First-principles data

Calculations on barium orthogermanate (#139) with HSE yield a heat of formation of -2.39 eV atom⁻¹.
Calculations on the WVGe4(1 0 1) surface (#123) (9.1 Å thick film) with r2SCAN+rVV10 (remark: doubtful: it includes the strain energy of another functional's geometry) yield a surface energy per unit area of 1.91 J/m2.
Calculations on the (100) surface of KBiO2 (C2/c) (12.8 Å film) with LDA yield a calculated energy band gap of 1.70 eV.
Calculations on a Zr substitutional on Ta in MoNb2TaC2 (#156) (1 of 4 replaced) with HSEsol yield a D(E) averaged from about 0.4 eV below to about 0.4 eV above EF of 0.271 states/eV per atom.